At the DFT-HSE06 level, a La₂CaAs₂(100) slab (P4/mbm, tetragonal) (4.0 Å film) (remark: doubtful: it includes the strain energy of another functional's geometry) shows a surface energy γ of 1.2 J/m². According to DFT-r2SCAN, a Rh atom occupying an Ir lattice site (Rh_Ir) in Al₄IrEuSi₂ (P4/mmm, tetragonal) (1 in 4) has a ΔE_sub of 0.2 eV. At the DFT (LDA) level, a ScInO₃(11-20) slab (R3m, rhombohedral) (6.8 Å film) shows an electron affinity of 4.0 eV. According to EAM (force field), Ni₄Pt₅CoFe₂ (P1, triclinic) has a polycrystalline transverse sound velocity of 1.786 km/s and an elastic-constant Debye temperature T_D of 260.1 K. According to MACE-MPA-0 (machine-learned potential), Mo₁₀Nb₃TaTi₂ (Pmmm, orthorhombic) has a Hill-averaged shear modulus G_H of 76.12 GPa, a Young's modulus (Voigt–Reuss–Hill average) of 206.8 GPa, a maximum zone-centre phonon frequency ω_max of the modelled cell of 255.8 cm-1, an enthalpy of mixing ΔH_mix from the I4/mmm end members TiTa₂Mo₅ and TiNb₂Mo₅ of 0.465 meV atom⁻¹, a ν_VRH of 0.358 and a speed of sound (longitudinal, polycrystalline) of 5.996 km/s. According to DFT-PBEsol, a MnScGe(10-10) slab (P-62m, hexagonal) (22.6 Å film) has a vacuum work function of 3.5 eV. According to HSEsol, the (001) surface of Sc2InN3 (Cmcm) (6.8 Å film) has a calculated VBM–CBM gap of 2.5 eV. According to DFT-PBEsol, Ni2Ga2Al (P-3m1) has an average volume per atom of 13 A^3/atom. According to TM, a Cu atom occupying an Ag lattice site (Cu_Ag) in AgPt₂Mg₄ (R-3m, rhombohedral) (1 in 4) has an average DOS within approximately ±0.4 eV of the Fermi level of 0.348 states/eV per atom. At the PBEsol+D3(BJ) level, a MgH₂OCl₂(001) slab (Pnma, orthorhombic) (5.6 Å film) shows an ionisation energy of 5.7 eV. According to DFT-PBEsol, a CdMg₂Se₃(010) slab (Cc, monoclinic) (6.3 Å film) has a calculated smallest direct gap of 2.270 eV. At the DFT-HSE06 level, Ag2CuInS4 (I-4) (remark: doubtful: it includes the strain energy of another functional's geometry) shows an enthalpy of formation of -0.2 eV atom⁻¹. At the DFT-PBEsol level, Ge substituting for Pd in MoSi2-type Ti2Pd (I4/mmm) (1 in 9) shows a ΔE_sub of 0.2 eV. At the HSE03 level, Al₂Cu₅V (Pmmm, orthorhombic) shows an average DOS within approximately ±0.4 eV of the Fermi level of 0.180 states/eV per atom and a largest atomic spin magnetic moment of 2.333 Bohr magnetons. At the vdW-DF2 level, In3Ga2P5 (Imm2) shows a calculated largest energy gap near the Fermi level of 0.664 eV and a calculated energy gap between occupied and unoccupied states of 0.664 eV. At the DFT-r2SCAN level, a neutral Cd vacancy in MgCdS2 (P-4m2) (32-atom cell) shows a net spin magnetization integrated over the cell of 2 Bohr magnetons and a largest atomic spin magnetic moment of 0.305 Bohr magnetons.